r²SCAN predicts that K2OsNbO6 (space group Fm-3m) has a mass density of 6.20 g/cm³ and a cohesive energy per atom of 5.46 eV atom⁻¹.
r²SCAN predicts that Ti₆Ni₇ (space group R3̄m) has a mass density of 6.87 g/cm³, an energy relative to competing phases of 50 meV per atom, a cohesive energy per atom of 5.03 eV atom⁻¹ and an electronic DOS g(EF) of 0.88 per eV per atom.